trigonal CsPbO6I (No. 149), P = 20 GPa by r2SCAN => (V − V0)/V0 -26.98 %